[optB88-vdW] lead selenide (PbSe), two-dimensional crystal, biaxial strain ε∥ = +2.4%: ionization energy = 4.9 eV
[MS2] Mo2S3Se, two-dimensional crystal (remark: doubtful): ionization energy = 5.7 eV
[DFT-PBEsol] SnSSe, two-dimensional crystal, -1.2% uniaxial strain along the shortest lattice vector (remark: doubtful): ionization energy = 6.2 eV
[DFT-r2SCAN] Hf4ZrSe10, two-dimensional crystal: ionization energy = 6.0 eV
[DFT (LDA)] GeBiSbTe4, sheet, -2% uniaxial strain in its plane, at right angles to a shortest lattice vector (remark: doubtful): ionization energy = 5.4 eV
[DFT-PBE] WMo3SSe7, two-dimensional crystal, biaxial strain ε∥ = -2% (remark: doubtful): ionization energy = 5.3 eV
[DFT (LDA)] PbPS3, sheet: ionization energy = 6.2 eV
[DFT-PBE] Mo2SSe3, two-dimensional crystal, uniaxial strain εyy = +1%, y in-plane and ⊥ shortest lattice vector (remark: doubtful): ionization energy = 5.4 eV
[DFT (LDA)] Bi3SbTe6, two-dimensional crystal, biaxial strain ε∥ = +3.2%: ionization energy = 5.7 eV
[DFT (LDA)] TlI, sheet, +2% biaxial strain in its plane: ionization energy = 5.4 eV
[DFT-PBEsol] Zr3Cl4F2, two-dimensional crystal, uniaxial strain εyy = +0.75%, y in-plane and ⊥ shortest lattice vector: ionization energy = 4.0 eV
[DFT-PBEsol] GeSSe, two-dimensional crystal, biaxial strain ε∥ = +0.8% (remark: doubtful): ionization energy = 5.7 eV